| Crystal | Space group | Functional | Result |
|---|---|---|---|
| Cd₂S₃SeZn₂ | Pmm2 | PBEsol | enthalpy of formation -0.69 eV/atom |
| Cr₂W | Fmmm | HSEsol+SOC | volume 12.6 Å³ per atom |